Calculated properties

HSE06 ΔSCF on r2SCAN+rVV10 geometries gives an O atom (in COS; bonded to C) of reacted COS (inserted into a surface Si-Si bond) on (2×1)-reconstructed Si(100) surface with each dimer atom capped by one H (surface coverage 0.85 nm⁻²) (remark: not checked against measurements; other products may be lower; less sure, as electrons probably drifted into a level that the hole pulls down) a ΔBE(O 1s) vs. O bonded to C in COS(g) of -4.67 eV.
PBEsol ΔSCF on r2SCAN geometries gives an interstitial O atom neighboring an interstitial O atom in 4H-SiC (space group P6_3mc, No. 186) (4H polytype, charge 0, on the C site with 4 Si at 1.88 to 1.90 Å, atom: O with 1 C at 1.40 Å and 1 Si at 1.74 Å, part of the defect) (remark: such values missed their lab check) an O 1s XPS chemical shift vs. O on the C site (q = +2) of -2.34 eV.
PBEsol ΔSCF on r2SCAN+rVV10 geometries predicts that an O atom (in C4H13HfN2O; bonded to H and Hf; accepting an H bond from O) of the adsorbed product of the step O-Hf(C5H5)(NMe2)2* + H2O → O-Hf(NMe2)2(OH)* + CpH (earlier: HfCp(NMe2)3 binds at O-H and loses NMe2 as HNMe2) on silanol-terminated SiO2 (α-cristobalite, (101) face) with 4.9 single ≡Si–OH sites per nm² (surface coverage 0.61 nm⁻²) (remark: not checked against measurements; the product may have lower forms) has an E_B(O 1s) − E_B(O 1s of O bonded to 2 H in gas-phase H2O) of -2.37 eV.
RPBE ΔSCF on r2SCAN+rVV10 geometries gives an O atom (in Cl3MoO; bonded to Mo) of the adsorbed product of the step MoOCl4 → MoOCl3* + Cl* on bare Cu(111) (coverage 1.14 per nm²) (remark: not checked against measurements; may be in another magnetic state; the product may have lower forms) a BE(O 1s) + Φ(adsorbate-free surface) − BE(O 1s, O bonded to Mo in MoOCl4 gas) of -4.32 eV.
PBEsol ΔSCF on HSE06 geometries gives an O atom (bonded to 2 Si at 1.61 to 1.65 Å with an angle of 135°; 3.3 Å from the defect's centre; 0.5 Å into the amorphous SiO2 from the interface) at a Si dangling bond (backed by three Si, a centre of the Pb family) (charge 0; spin moment 1 μB; 1.0 Å into the Si from the interface) in a stack of SiO2 on Si(110) (remark: atoms' shifts narrowly missed their lab check; one small model of the interface; the mean of any spin-split line) an O 1s binding energy shift with respect to the same atom without the defect of -0.02 eV.
PBEsol ΔSCF on HSE06 geometries predicts that an O atom (bonded to 3 Hf at 1.97 to 2.09 Å; 3.8 Å from the defect's centre; 3.2 Å into the amorphous HfO2 from the interface) at an O vacancy (charge +1; spin moment 1 μB; 5.5 Å into the amorphous HfO2 from the interface) in a stack of a-HfO2/a-SiO2 stack (remark: atoms' shifts narrowly missed their lab check; one small model of the interface; the mean of any spin-split line) has an O 1s binding energy shift relative to the average inside the defect-free amorphous HfO2 of -0.04 eV.
LAK ΔSCF on r2SCAN geometries predicts that an O atom (of a hydroxyl; neighbours In at 2.12 Å (which has 6 O), In at 2.31 Å (6 O); H at 0.967 Å; 0.97 Å from the defect) at interstitial H (charge +1; as a hydroxyl; nearest metals In at 2.7 Å, Ga at 2.9 Å, In at 2.9 Å, Ga at 3.2 Å and Ga at 3.3 Å) in a-InGaZnO (In:Ga:Zn = 1:2:1) (remark: a learned potential made the glass; includes a lasting rearrangement of the glass; without the cell's charged background, about 0.2 eV higher per unit of positive charge) has an O 1s XPS binding energy shift vs. the mean over O atoms in the defect-free film of 1.04 eV.
r2SCAN ΔSCF predicts that an O atom (neighbours Ga at 1.87 Å (which has 4 O), Zn at 2.04 Å (4 O), In at 2.25 Å (6 O), In at 2.25 Å (5 O); 3.89 Å from the defect) at an O vacancy holding one H (charge -1; as H on metal; the missing O was bonded to 2 In and 2 Zn; nearest metals Zn at 2.1 Å, In at 2.2 Å, In at 2.3 Å, Zn at 2.3 Å and Ga at 3.4 Å) in low-density a-InGaZnO4 (ρ = 5.24 g/cm³) (remark: not checked against measurements; a learned potential made the glass; it may ionize in a larger cell; metals trap two of the electrons, and in HSE06 such forms are almost never as stable as charge +1; without the cell's charged background, about 0.2 eV higher per unit of positive charge) has an O 1s XPS binding energy shift vs. the mean over O atoms in the defect-free film of -0.11 eV.
LAK ΔSCF on r2SCAN geometries predicts that an O atom (neighbours In at 2.07 Å (which has 5 O), In at 2.14 Å (6 O), In at 2.15 Å (5 O), In at 2.19 Å (6 O)) in amorphous In-Ga-Zn oxide (In:Ga:Zn = 10:1:1) (defect-free, quenched sample 1) (remark: not checked against measurements; a learned potential made the glass) has an O 1s XPS binding energy shift vs. the mean over O atoms in the defect-free film of -0.10 eV.
r2SCAN ΔSCF predicts that a P-on-O substitution in monoclinic HfO2 (space group P2_1/c, No. 14) (charge -1, on the O site with 3 Hf at 2.04 to 2.14 Å, atom: O with 3 Hf at 2.07 to 2.16 Å and 1 O at 2.67 Å, 2.7 Å from the defect) (remark: such values missed their lab check) has an oxygen 1s core-electron binding energy minus its value at the same site in the defect-free lattice of -0.65 eV, an O 1s core-level shift with respect to the site-averaged pristine bulk value of -0.90 eV, an initial-state term of ΔE_B(O 1s) (defective minus perfect crystal, same site) of -0.44 eV and a final-state contribution to the O 1s core-level shift relative to the same site in the perfect crystal of -0.21 eV.
LAK ΔSCF on r2SCAN geometries predicts that an O atom (bonded to 1 Si at 1.61 Å and 1 W at 1.95 Å with an angle of 135°; 2.2 Å into the amorphous SiO2 from the electrode's outer plane) in a stack of amorphous SiO2 layer between (110)-oriented tungsten electrodes with an additional 1.8 oxygen atoms per square nanometre (remark: atoms' shifts narrowly missed their lab check; one small model of the interface; the stack has a lower, rebuilt form; the shift's zero is unsure by a few tenths of an eV) has an O 1s BE shift (reference: mean peak position in amorphous SiO2, 3–5.5 Å from the metal) of -1.71 eV.
LAK ΔSCF on r2SCAN geometries predicts that an O atom (of a hydroxyl; neighbours Ga at 1.91 Å (which has 4 O), Ga at 1.95 Å (5 O); H at 1.016 Å; 1.02 Å from the defect) at interstitial H (charge +1; as a hydroxyl; nearest metals Ga at 2.3 Å, Ga at 2.5 Å, In at 2.7 Å, In at 3.1 Å and In at 3.3 Å) in amorphous In-Ga oxide (In:Ga = 2:1) (remark: a learned potential made the glass; includes a lasting rearrangement of the glass; without the cell's charged background, about 0.2 eV higher per unit of positive charge) has an O 1s XPS binding energy shift vs. the mean over O atoms in the defect-free film of 1.21 eV.
HSE06 ΔSCF on r2SCAN geometries gives an O atom (of a hydroxyl; neighbours Ga at 1.88 Å (which has 4 O), Zn at 1.99 Å (4 O); H at 0.989 Å; 0.99 Å from the defect) at interstitial H (charge +1; as a hydroxyl; nearest metals Ga at 2.4 Å, Zn at 2.4 Å, Zn at 2.4 Å, Zn at 2.7 Å and Zn at 2.9 Å) in Ga-Zn-O in the amorphous phase (Ga:Zn at. ratio 1:2) (remark: a learned potential made the glass; includes a lasting rearrangement of the glass; without the cell's charged background, about 0.2 eV higher per unit of positive charge) an O 1s XPS binding energy shift vs. the mean over O atoms in the defect-free film of 1.13 eV.
HSE06 ΔSCF on r2SCAN geometries predicts that a Ga-on-Sn substitution in tetragonal rutile SnO2 (charge -1, atom: O with 1 Ga at 2.01 Å and 2 Sn at 2.03 to 2.05 Å, 2.0 Å from the defect) (remark: such values missed their lab check) has an E_B(O 1s) − E_B(O 1s, perfect crystal) of -0.77 eV.
HSE06 ΔSCF on r2SCAN+rVV10 geometries predicts that an O atom (in CH2O; bonded to C, and to Si of the surface; accepting an H bond from N) of reacted HCHO (turned into CH4NO (with NH2 from the slab, on Si)) on β-Si3N4(0001) slab terminated by 6.0 NH2 and 6.0 NH per square nanometer of surface (surface coverage 0.67 nm⁻²) (remark: not checked against measurements; other products may be lower) has a ΔBE(O 1s) vs. O bonded to C in HCHO(g) of -3.89 eV.
r2SCAN ΔSCF on HSE06 geometries predicts that an O atom (bonded to 3 Al at 1.76 to 1.90 Å; 4.1 Å from the defect's centre; 2.8 Å into the amorphous Al2O3 from the interface) at an O vacancy (charge 0; 5.8 Å into the amorphous Al2O3 from the interface) in a stack of Al2O3/cation-terminated In0.5Ga0.5As(001) (remark: atoms' shifts narrowly missed their lab check; one small model of the interface; the alloy is an ordered stand-in) has an O 1s binding energy shift with respect to the same atom without the defect of 0.05 eV.
HSE06 ΔSCF on r2SCAN geometries gives an O atom (neighbours Zn at 1.92 Å (which has 4 O), Zn at 1.97 Å (4 O), Zn at 1.98 Å (4 O), Zn at 1.99 Å (4 O)) in a-InGaZnO (In:Ga:Zn = 1:1:4) (pristine, quenched model 2) (remark: not checked against measurements; a learned potential made the glass) an O 1s XPS binding energy shift vs. the mean over O atoms in the defect-free film of 0.03 eV.
r2SCAN ΔSCF on r2SCAN+rVV10 geometries gives an O atom (bonded to H and C; donating an H bond to N) of intact adsorbed EtCOOH on bare TiN(100) surface (surface coverage 0.86 nm⁻²) (remark: not checked against measurements; at best metastable, as a reacted form is lower; the hole is probably overscreened in this small cell) a core-level O 1s binding-energy shift (relative to O bonded to H and C in gaseous EtCOOH, after adding the adsorbate-free surface's work function) of -3.49 eV and a final-state (screening) part of the O 1s shift (relative to O bonded to H and C in gaseous EtCOOH, after adding the adsorbate-free surface's work function) of -3.24 eV.
r2SCAN ΔSCF on HSE06 geometries gives an O atom (bonded to 2 Si at 1.60 to 1.61 Å with an angle of 131°; 4.4 Å from the defect's centre; 2.0 Å into the amorphous SiO2 from the interface) at an O vacancy (charge +2; 0.7 Å into the amorphous SiO2 from the interface) in a stack of o-phase Hf0.5Zr0.5O2(100) on an amorphous SiO2 layer (remark: atoms' shifts narrowly missed their lab check; one small model of the interface; the alloy is an ordered stand-in; atoms move off their sites; includes this model's interface dipole; not converged with the cell's size) a core-level O 1s binding-energy shift (relative to the mean line inside the orthorhombic Hf0.5Zr0.5O2 without the defect) of 1.62 eV.
r2SCAN ΔSCF on r2SCAN+rVV10 geometries gives an O atom (bonded to C, and to Mo of the surface) of intact adsorbed RuCpEt(CO)2 on bare Mo(110) (coverage 0.89 per nm²) (remark: not checked against measurements) a core-level O 1s binding-energy shift (relative to O bonded to C in gaseous RuCpEt(CO)2, after adding the adsorbate-free surface's work function) of -3.28 eV, an initial-state part of the O 1s shift (relative to O bonded to C in gaseous RuCpEt(CO)2, after adding the adsorbate-free surface's work function) of -0.24 eV and a final-state (screening) part of the O 1s shift (relative to O bonded to C in gaseous RuCpEt(CO)2, after adding the adsorbate-free surface's work function) of -3.04 eV.
PBEsol ΔSCF on r2SCAN geometries predicts that a C-on-Al substitution neighboring an O vacancy defect in alpha-Al2O3 (charge +1, atom: O with 1 C at 1.34 Å and 2 Al at 1.96 to 2.24 Å, 1.3 Å from the defect) (remark: such values missed their lab check) has an E_B(O 1s) − E_B(O 1s, perfect crystal) of 1.94 eV.
HSE06 ΔSCF on r2SCAN geometries predicts that an O atom (neighbours Ga at 1.90 Å (which has 4 O), Zn at 1.98 Å (4 O), Zn at 2.05 Å (4 O), Zn at 2.10 Å (4 O); 1.75 Å from the defect) at an O vacancy (charge +2; the missing O was bonded to 2 Ga and 2 Zn; nearest metals Ga at 1.8 Å, Zn at 2.3 Å, Zn at 2.6 Å, Ga at 2.6 Å and Zn at 3.0 Å) in Ga-Zn-O in the amorphous phase (Ga:Zn at. ratio 2:1) (remark: not checked against measurements; a learned potential made the glass; includes a lasting rearrangement of the glass; without the cell's charged background, about 0.2 eV higher per unit of positive charge) has an O 1s XPS binding energy shift vs. the mean over O atoms in the defect-free film of 0.39 eV.
r2SCAN ΔSCF gives an O atom (of a hydroxyl; neighbours Ga at 2.07 Å (which has 5 O), In at 2.21 Å (6 O), In at 2.46 Å (5 O); H at 0.986 Å; 0.99 Å from the defect) at interstitial H (charge -1; as a hydroxyl; nearest metals Ga at 2.5 Å, In at 2.7 Å, Ga at 2.8 Å, In at 3.0 Å and Zn at 3.1 Å) in a-InGaZnO (In:Ga:Zn = 1:1:2) (remark: a learned potential made the glass; the structure isn't a minimum in HSE06; metals trap two of the electrons, and in HSE06 such forms are almost never as stable as charge +1; includes a lasting rearrangement of the glass; without the cell's charged background, about 0.2 eV higher per unit of positive charge) an O 1s XPS binding energy shift vs. the mean over O atoms in the defect-free film of 1.29 eV.
r2SCAN ΔSCF gives an O atom (neighbours Ga at 1.89 Å (which has 4 O), In at 2.05 Å (4 O), In at 2.10 Å (5 O); 2.53 Å from the defect) at an O vacancy (charge +2; the missing O was bonded to 3 In and 1 Ga; nearest metals In at 2.2 Å, Ga at 2.3 Å, In at 2.5 Å, In at 2.6 Å and Ga at 3.8 Å) in In-Ga-O in the amorphous phase (In:Ga at. ratio 1:1) (remark: not checked against measurements; a learned potential made the glass; without the cell's charged background, about 0.2 eV higher per unit of positive charge) an O 1s XPS binding energy shift vs. the mean over O atoms in the defect-free film of 0.92 eV.
LAK ΔSCF on r2SCAN geometries gives an O atom (of a hydroxyl; neighbours Ga at 2.01 Å (which has 4 O), Zn at 2.07 Å (4 O), In at 2.27 Å (5 O); H at 1.013 Å; 1.01 Å from the defect) at interstitial H (charge +1; as a hydroxyl; nearest metals Ga at 2.4 Å, In at 2.6 Å, In at 2.6 Å, Zn at 2.7 Å and Zn at 2.9 Å) in amorphous In-Ga-Zn oxide (In:Ga:Zn = 1:3:6) (remark: a learned potential made the glass; without the cell's charged background, about 0.2 eV higher per unit of positive charge) an O 1s XPS binding energy shift vs. the mean over O atoms in the defect-free film of 1.63 eV.
r2SCAN ΔSCF on HSE06 geometries gives an O atom (bonded to 1 Ga at 1.84 Å and 2 In at 2.12 to 2.14 Å; 1.3 Å into the amorphous InGaZnO4 from the interface) in a stack of amorphous SiO2 on amorphous InGaZnO4 (remark: atoms' shifts narrowly missed their lab check; one small model of the interface) a core-level shift (CLS) of O 1s from its mean binding energy at interior sites of the amorphous InGaZnO4 of -0.23 eV.
HSE06 ΔSCF on r2SCAN geometries predicts that an O atom (neighbours Ga at 1.86 Å (which has 5 O), Ga at 2.05 Å (5 O), In at 2.13 Å (5 O); 1.92 Å from the defect) at an O vacancy (charge +2; the missing O was bonded to 3 Ga; nearest metals Ga at 1.8 Å, Ga at 2.1 Å, Ga at 2.3 Å, In at 2.8 Å and Ga at 3.3 Å) in amorphous In-Ga-Zn oxide (In:Ga:Zn = 1:4:1) (remark: not checked against measurements; a learned potential made the glass; includes a lasting rearrangement of the glass; without the cell's charged background, about 0.2 eV higher per unit of positive charge) has an O 1s XPS binding energy shift vs. the mean over O atoms in the defect-free film of -0.14 eV.
r2SCAN ΔSCF on HSE06 geometries predicts that an O atom (bonded to 2 Al at 1.71 to 1.73 Å with an angle of 140°; 1.5 Å into the amorphous Al2O3 from the interface at the N face (000-1) of Al0.25Ga0.75N) in a stack of Al2O3/Al0.25Ga0.75N(0001) (remark: atoms' shifts narrowly missed their lab check; one small model of the interface; the glass has partly ordered) has a core-level shift (CLS) of O 1s from its mean binding energy at interior sites of the amorphous Al2O3 of -1.30 eV.
HSE06 ΔSCF gives an O atom (bonded to 3 Hf at 1.94 to 2.21 Å; 3.2 Å from the defect's centre; 1.9 Å into the amorphous HfO2 from the interface) at an O vacancy with 2 N in place of 2 O beside it (charge +2; 0.8 Å into the amorphous InGaZn4O7 from the interface) in a stack of a-HfO2/a-InGaZn4O7 stack (remark: atoms' shifts narrowly missed their lab check; one small model of the interface; includes a wider rearrangement of the stack; atoms move off their sites) an O 1s binding energy shift with respect to the same atom without the defect of 0.88 eV.
HSE06 ΔSCF on r2SCAN geometries gives an O atom (neighbours Ga at 1.91 Å (which has 4 O), Zn at 2.00 Å (3 O), In at 2.13 Å (5 O); 2.35 Å from the defect) at an O vacancy holding one H (charge -1; as H on metal; the missing O was bonded to 1 In, 1 Ga and 2 Zn; nearest metals Zn at 1.6 Å, In at 2.0 Å, In at 2.2 Å, Zn at 2.3 Å and Ga at 3.0 Å) in a-InGaZnO (In:Ga:Zn = 4:2:3) (remark: not checked against measurements; a learned potential made the glass; it may ionize in a larger cell; metals trap two of the electrons, and in HSE06 such forms are almost never as stable as charge +1; without the cell's charged background, about 0.2 eV higher per unit of positive charge) an O 1s XPS binding energy shift vs. the mean over O atoms in the defect-free film of -0.38 eV.
HSE06 ΔSCF on r2SCAN geometries predicts that an O atom (neighbours Ga at 1.82 Å (which has 4 O), Ga at 1.86 Å (4 O), In at 2.16 Å (4 O); 2.82 Å from the defect) at interstitial H (charge -1; as H on metal; nearest metals In at 1.7 Å, Ga at 2.5 Å, Ga at 2.6 Å, Zn at 3.2 Å and Ga at 3.3 Å) in a-InGaZnO (In:Ga:Zn = 2:2:1) (remark: not checked against measurements; a learned potential made the glass; usually not the lowest form at this charge; includes a lasting rearrangement of the glass; without the cell's charged background, about 0.2 eV higher per unit of positive charge) has an O 1s XPS binding energy shift vs. the mean over O atoms in the defect-free film of 0.01 eV.
HSE06 ΔSCF predicts that an O atom (bonded to 1 Zn at 1.93 Å, 1 In at 2.08 Å and 1 Hf at 2.13 Å; 1.5 Å into the amorphous InGaZnO4 from the interface) in a stack of a-HfO2/a-InGaZnO4 stack (remark: atoms' shifts narrowly missed their lab check; one small model of the interface) has a core-level shift (CLS) of O 1s from its mean binding energy at interior sites of the amorphous InGaZnO4 of -0.97 eV.